| crystal | space group | system | method | remark | result |
|---|---|---|---|---|---|
| SrTiO3/BaTiO3 superlattice (perovskite structure, (111) orientation) | - | alternating 1 and 3 cation layers, zero stress, space group R3m, pseudocubic axes with a ≤ b ≤ c | DFT-LDA | not checked against measurements | lattice constant a 3.924 Å; lattice constant b 3.925 Å; lattice constant c 3.925 Å; volume per formula unit 60.44 Å³; mean bond angle at the anions that join octahedra 175.1 degrees |
| the gas-phase insertion SiH4 + GeH2 → GeH3SiH3 | - | - | ωB97M-V//ωB97X-D3(BJ) | this method missed its lab check on activation energies | activation enthalpy at 298 K (from separated reactants, singlet path) -10.6 kJ/mol |
| NiAl (nickel monoaluminide) | Pm-3m | Ta dopant on an Al site (TaAl), chemical potentials bounded by the elemental phases or spontaneous vacancy formation, competing compounds not considered | RPBE on r²SCAN geometries | not checked against measurements | solution energy (Ni-rich, Ta from bulk Ta) -0.06 eV; solution energy (Al-rich, Ta from bulk Ta) 0.98 eV |
| Si-substituted GaAs (F-43m, 1.56% Si occupancy on the As site, 3.4×10²⁰ cm⁻³) | - | regularly spaced neutral dopants, constrained to the pristine r2SCAN cell, no SO coupling | TASK on r²SCAN geometries | not checked against measurements | Fermi level below the valence band edge (undoped host with as many holes in rigid bands) 0.151 eV; density of states at the Fermi level (undoped host with as many holes in rigid bands) 3.5e+21 per eV per cm³ |
| bare (-111) surface of monoclinic ZrO2 | - | F atom (bonded to Zr of the surface) of reacted ClF3 (split into ClF (on O and Zr) and 2 × F (on Zr)), surface coverage 0.75 nm⁻² | HSE06 ΔSCF on r²SCAN+rVV10 geometries | not checked against measurements; other products may be lower | core-level F 1s binding-energy shift (relative to F bonded to Cl in gaseous ClF3, the mean over its unlike such atoms) -4.45 eV |
| gas-phase reaction GeMe3(OAc) → GeMe3 + OAc | - | - | a collision-limit estimate on ωB97M(2)//PBE0-D3(BJ) | not checked against measurements | log10 of an upper bound on the high-pressure rate constant in s⁻¹ (200 °C) -28.9; log10 of an upper bound on the high-pressure rate constant in s⁻¹ (300 °C) -20.4; log10 of an upper bound on the high-pressure rate constant in s⁻¹ (400 °C) -14.5 |
| RuCp2 adsorbed on TiN(111), with a full layer of O in the places of the next N | - | associative (non-dissociative) adsorption at 1.08 nm⁻² | vdW-DF2 | an idealized termination; a bond of the surface opens | shortest bond from adsorbate Ru to surface Ti 2.92 Å |
| Al(CH3CH(CH2)CH3)Cl2 adsorbed on Al-terminated RuAl(100) | - | - | detailed balance with unit sticking on optB88-vdW//rev-vdW-DF2 | the same calculation in rev-vdW-DF2 missed its lab check on binding energies | log10 of the desorption rate constant in s⁻¹ (200 °C) -7.0; log10 of the desorption rate constant in s⁻¹ (300 °C) -2.6; log10 of the desorption rate constant in s⁻¹ (400 °C) 0.4 |